DFT results

* Zr4PtZn3 in Pmm2: r²SCAN interband ε2 (3 eV) 11, interband ε2 (5 eV) 7.7
* Au2Pt7Ba3 in #166: r²SCAN volume 20.8 Å³/atom
* CuK2RbF6 in #14: r²SCAN field gradient Vzz (Rb) -2.66 ×10²¹ V/m², field gradient's asymmetry (Rb) 0.77, quadrupole coupling size (Rb) 8.57 MHz, highest NQR line (Rb) 4.69 MHz, field gradient Vzz (K) -1.46 ×10²¹ V/m², field gradient's asymmetry (K) 0.96
* IrNiLa2O6 in #2: r2SCAN+U hole mass (at 12° from b) 2.6 m_e, hole mass (at 13° from [1−11]) 2.9 m_e, hole mass (at 16° from [10−1]) 8.6 m_e
* Ir2MgGe in #63: r²SCAN plasma frequency 4.98 eV, rms Fermi velocity 4.52 ×10⁵ m/s, resistivity times mean free path 11.0 ×10⁻¹⁶ Ω m², lowest plasma frequency 2.78 eV, highest plasma frequency 6.32 eV, resistivity times mean free path along best axis 7.60 ×10⁻¹⁶ Ω m²
* Co2Sr2O5 in #5: r2SCAN+U nearest neighbours (Co–O) 1.76 Å, nearest neighbours (Sr–O) 2.46 Å
* C12H13ClN2O4 in #4: r2SCAN+rVV10 electrons per atom (filled shells, N 2p) 3.8, band centre from the valence band top (filled shells, N 2p) -6.21 eV, electrons per atom (filled shells, Cl 3p) 5.1, band centre from the valence band top (filled shells, Cl 3p) -3.57 eV
* Cs4Pb3F10 in I4/mmm: r2SCAN shifted to the HSE06 gap+SOC refractive index at long wavelengths 1.69, electronic permittivity 2.86, refractive index at 589 nm 1.74, birefringence at long wavelengths 0.007, birefringence at 589 nm 0.013, Abbe number 18
* Ga5ZnMg in #123: r²SCAN colour CIELAB (L*) 93, colour CIELAB (a*) 0.00, colour CIELAB (b*) -2, colour CIELAB (C*) 2
* DyRbS2 in #166: r2SCAN+rVV10 elastic constant (C11) 96.8 GPa, elastic constant (C12) 26.0 GPa, elastic constant (C13) 28.3 GPa, elastic constant (C33) 87.7 GPa, elastic constant (C44) 30.9 GPa, elastic constant (C14) 11.8 GPa
* Ti3RuRh2 in P4/mmm: r²SCAN volume 14.6 Å³/atom
* Sn2Pd6Sc in #12: r²SCAN elastic constant (C11) 192 GPa, elastic constant (C12) 128 GPa, elastic constant (C13) 116 GPa, elastic constant (C22) 183 GPa, elastic constant (C23) 130 GPa, elastic constant (C33) 213 GPa